Computed values

We ran LDA on CV2 (P-3m1) (+2% biaxial strain in the (11-20) plane) and found that its density of states within about 0.2 eV of the Fermi energy is 0.553 states/eV per atom, its avg. Fermi velocity vF is 2.022 10⁵ m/s, its E_strain is 12.96 meV atom⁻¹ and its half-trace of the in-plane stress tensor (compression negative) is 9.803 GPa.

We ran LDA on rhombohedral Bi2O6PtSn (R3) and found that its density of states within about 0.2 eV of the Fermi energy is 0.161 states/eV per atom.

When tetragonal AsBiLa2 (P4/mmm) (2 GPa) is calculated with AM05, the density of states within about 0.2 eV of the Fermi energy is 0.124 states/eV per atom.

We ran GGA-PBEsol on tetragonal FeNi6Zr (P4/mmm) and found that its density of states within about 0.2 eV of the Fermi energy is 0.530 states/eV per atom, its spin polarization near the Fermi level is -30.75 %, its modulus of rigidity (Hill average) is 90.19 GPa, its VRH Young's modulus is 235.8 GPa, its elastic modulus C11 is 330.1 GPa and its elastic modulus C12 is 112.5 GPa.

When rhombohedral PtTiV3Zr (R3m) is calculated with HSE, the density of states within about 0.2 eV of the Fermi energy is 0.621 states/eV per atom.

When cubic Pt3Rh (Pm-3m) (+2.4% equibiaxial strain in (001), other strain components zero) is calculated with LAK, the density of states within about 0.2 eV of the Fermi energy is 1.946 states/eV per atom, the avg. Fermi velocity vF is 3.111 10⁵ m/s, the E_strain is 23.13 meV atom⁻¹ and the half-trace of the in-plane stress tensor (compression negative) is 9.431 GPa.

We ran BEEF-vdW on monoclinic GeSi5Y4 (C2/m) and found that its density of states within about 0.2 eV of the Fermi energy is 0.281 states/eV per atom.

We ran GGA-PBEsol on orthorhombic InMn5 (Cmmm) (under uniaxial strain of -1% in the [010] direction) and found that its density of states within about 0.2 eV of the Fermi energy is 0.993 states/eV per atom, its spin polarization near the Fermi level is 2.09 %, its highest spin magnetic moment among all atomic sites is 3.077 μB, its E_strain is 0.527 meV atom⁻¹ and its tension-positive uniaxial stress is -1.364 GPa.

We ran vdW-DF-C09 on orthorhombic NiPtSi2 (Pmc2_1) (fixed IrPtSi2 cell) and found that its density of states within about 0.2 eV of the Fermi energy is 0.286 states/eV per atom.

When tetragonal Co3Ti5 (P4/mmm) (12 GPa) is calculated with r²SCAN, the density of states within about 0.2 eV of the Fermi energy is 0.677 states/eV per atom, the spin polarization near the Fermi level is 23.51 % and the highest spin magnetic moment among all atomic sites is 1.161 μB.

When hexagonal SnTe (P6_3/mmc) (starting prototype: NiAs) is calculated with r²SCAN, the density of states within about 0.2 eV of the Fermi energy is 0.148 states/eV per atom and the avg. Fermi velocity vF is 5.671 10⁵ m/s.

We ran GGA-PBEsol on tetragonal Fe3Mn (P4/mmm) and found that its density of states within about 0.2 eV of the Fermi energy is 1.031 states/eV per atom, its avg. Fermi velocity vF is 2.506 10⁵ m/s, its spin polarization near the Fermi level is 41.85 %, its highest spin magnetic moment among all atomic sites is 2.263 μB and its relative energy vs. the P2/m polymorph is -6.46 meV atom⁻¹.